HfSi on InGaP2(001) by r2SCAN with HSE06 band edges (remark: this method failed a lab check: a barrier's change between two contacts on one III–V crystal; this method failed a lab check: a barrier's change between two nitrides or other such compounds on Si or Ge) → electron barrier 0.901 eV, hole barrier 0.833 eV
hexagonal Cr<sub>2</sub>AlC(0001)/InSe(0001) (P-6m2) by r2SCAN+rVV10 with HSE06 band edges (remark: this method failed a lab check: a barrier's change between two metals on one substrate) → electron barrier 0.654 eV, hole barrier 0.447 eV